Simulation summary

RPBE gives a lone W adatom on the Al-alloyed Cu(111) surface, with Al in 25% of top-layer sites (remark: the same calculation in r2SCAN+rVV10 missed its lab check on metal adatoms; functionals disagree on its spin; the added element's arrangement is assumed) an adatom adsorption energy, E_ads = E(slab+atom) − E(slab) − E(atom) of -2.873 eV. DFT (PBEsol) predicts that a lone Co adatom on two epitaxial Mo monolayers strained to the in-plane lattice of the underlying Ta(110) (remark: the same calculation in r2SCAN+rVV10 missed its lab check on metal adatoms; the added element's arrangement is assumed) has an adatom adsorption energy, E_ads = E(slab+atom) − E(slab) − E(atom) of -5.006 eV.